First-principles data

the reaction RhCl(PF3)* → RhCl* + PF3* on Al/Rh-terminated RhAl(110); r²SCAN+rVV10//rev-vdW-DF2 (remark: the same calculation in rev-vdW-DF2 missed its lab check); activation barrier from the adsorbed reactant: 0.80 eV
bond scission in adsorbed TiBr3 yielding TiBr2* + Br* on the Si/Ti-terminated (131) plane of the C54 polymorph of TiSi2 (Miller indices for a < b < c); optB88-vdW//rev-vdW-DF2 (remark: the same calculation in rev-vdW-DF2 missed its lab check); activation barrier from the adsorbed reactant: 0.54 eV
CCHCH2CCCHCHC(a) → CCH2CHC(a) + CCHCHC(a) on the iridium (111) surface; RPBE//rev-vdW-DF2; activation barrier from the adsorbed reactant: 1.57 eV
surface reaction SiH2CH2CHCH2_ads → SiHCH2CHCH2_ads + H_ads on CoSi2(110), Co/Si termination; optB88-vdW//rev-vdW-DF2 (remark: the same calculation in rev-vdW-DF2 missed its lab check); activation barrier from the adsorbed reactant: 0.41 eV
breakdown of Ti(NH2)I2 already adsorbed on N/Ti-terminated TiN(100) into TiI2* and NH2*; RPBE//rev-vdW-DF2; activation barrier from the adsorbed reactant: 1.38 eV
the reaction SiCl4* → SiCl3* + Cl* on Mo(110); r²SCAN+rVV10//rev-vdW-DF2 (remark: the same calculation in rev-vdW-DF2 missed its lab check; the saddle is mainly another motion than the bond's breaking; further bonds break past the saddle); activation barrier from the adsorbed reactant: 0.06 eV; energy of the transition state relative to the gas-phase reactant: -0.70 eV
amidinate ligand transfer to the Ni(111) surface (AlH2(Me-amd)* → AlH2* + Me-amd*), Me-amd: N,N'-dimethylacetamidinate; optB88-vdW//rev-vdW-DF2 (remark: the same calculation in rev-vdW-DF2 missed its lab check; a reactant or product has no intact minimum; further bonds break past the saddle); activation barrier from the adsorbed reactant: 0.88 eV; energy of the transition state relative to the gas-phase reactant: -1.22 eV
reaction Ru(EtCp)2* → Ru(cyclo[C(CHCH3)CHCHCHCH])(EtCp)* + H* on Ru(0001) precovered with 7.5 O per nm², surface cell area 1.59 nm²; optB88-vdW//rev-vdW-DF2 (remark: the same calculation in rev-vdW-DF2 missed its lab check on clean surfaces' barriers; the barrier may be too high, as the path starts above the reactants' lowest state); activation barrier from the adsorbed reactant: 0.89 eV; energy of the transition state less that on the clean surface, both relative to the gas: 0.41 eV
reaction SiH2I2* → SiH2I* + I* on Si-terminated ZrSi2(021) (axes c < a < b); RPBE//rev-vdW-DF2 (remark: the reactant is unbound in this method, so this means little; the top lies below the separated reactants or products); activation barrier from the adsorbed reactant: -0.12 eV
bond cleavage step SiI3N(C(CH3)(NCH3))(CH3)* → SiI2N(C(CH3)(NCH3))(CH3)* + I* on the Si termination of IrSi(011) in the b < a < c setting; rev-vdW-DF2 (remark: this method missed its lab check; a lower, chelated state may have been missed); activation barrier from the adsorbed reactant: 0.04 eV
the reaction PF2O* → PF2* + O* on Pt(111); rev-vdW-DF2 (remark: this method missed its lab check); activation barrier from the adsorbed reactant: 2.05 eV
reaction C2H6* → 2 CH3* on Si-terminated tetragonal MoSi2(112); r²SCAN+rVV10//rev-vdW-DF2 (remark: the same calculation in rev-vdW-DF2 missed its lab check); activation barrier from the adsorbed reactant: 2.07 eV; energy of the transition state relative to the gas-phase reactant: 1.83 eV
Rh(CH2CHCH2)(CO)2(a) → Rh(CO)2(a) + CH2CHCH2(a) on the rhodium (111) surface; rev-vdW-DF2 (remark: this method missed its lab check; DFT didn't follow the whole path); activation barrier from the adsorbed reactant: 0.53 eV; energy of the transition state relative to the gas-phase reactant: -2.73 eV
surface reaction Al(CH3CH(CH2)CH3)3Br(ads) → Al(CH3CH(CH2)CH3)2Br(ads) + CH3CH(CH2)CH3(ads) on aluminum-terminated Al3Ta(110); optB88-vdW//rev-vdW-DF2 (remark: the same calculation in rev-vdW-DF2 missed its lab check; only an estimate, as no saddle converged); activation barrier from the adsorbed reactant: 0.42 eV
the reaction Cu(hfac)* → Cu* + hfac* on Cu(111), hfac: hexafluoroacetylacetonate; rev-vdW-DF2 (remark: this method missed its lab check); activation barrier from the adsorbed reactant: 0.69 eV
the reaction Al(CH3CH(CH2)CH3)(CH3CH(CH3)O)* → Al(CH3CH(CH2)CH3)* + CH3CH(CH3)O* on Al-terminated γ-TiAl(110); optB88-vdW//rev-vdW-DF2 (remark: the same calculation in rev-vdW-DF2 missed its lab check); activation barrier from the adsorbed reactant: 0.60 eV
the reaction chd* → cyclo[CH2CHCHCHCHCH]* + H* on Al-terminated Al3Ti(110), chd: 1,3-cyclohexadiene; RPBE//rev-vdW-DF2 (remark: the reactant is unbound in this method, so this means little); activation barrier from the adsorbed reactant: 1.04 eV
reaction chain-C6* → CCCCC* + C* on Al/Co-terminated CoAl(110), chain-C6: a chain of bare carbon atoms; r²SCAN+rVV10//rev-vdW-DF2 (remark: the same calculation in rev-vdW-DF2 missed its lab check; the slab's lower magnetic state isn't used); activation barrier from the adsorbed reactant: 1.23 eV
reaction Ta((CH3)3CNH)(NH)* → Ta((CH3)3CN)(NH)* + H* on N-terminated ε-TaN(10-11); RPBE//rev-vdW-DF2; activation barrier from the adsorbed reactant: 0.81 eV
CH3I_ads → CH3_ads + I_ads on silicon-terminated NiSi2(111); RPBE//rev-vdW-DF2 (remark: the reactant is unbound in this method, so this means little); activation barrier from the adsorbed reactant: 0.76 eV
surface reaction CH3C(N)NH_ads → CH3C(N)N_ads + H_ads on single-crystal Co(0001); r²SCAN+rVV10//rev-vdW-DF2 (remark: the same calculation in rev-vdW-DF2 missed its lab check); activation barrier from the adsorbed reactant: 1.46 eV
surface reaction CCHCHCHC_ads → CCHCHCC_ads + H_ads on IrAl(110), Al/Ir termination; rev-vdW-DF2 (remark: this method missed its lab check); activation barrier from the adsorbed reactant: 1.93 eV
SiF3CH3* → CH3* + SiF3* on Si-terminated RhSi(011) (MnP type, lattice parameters b < a < c); r²SCAN+rVV10//rev-vdW-DF2 (remark: the same calculation in rev-vdW-DF2 missed its lab check); activation barrier from the adsorbed reactant: 1.51 eV; energy of the transition state relative to the gas-phase reactant: 1.12 eV
reaction Hf(CH3)2(Cp)* → Hf(CH3)(Cp)* + CH3* on Si-terminated HfSi(210) (axes b < c < a); optB88-vdW//rev-vdW-DF2 (remark: the same calculation in rev-vdW-DF2 missed its lab check); activation barrier from the adsorbed reactant: 0.81 eV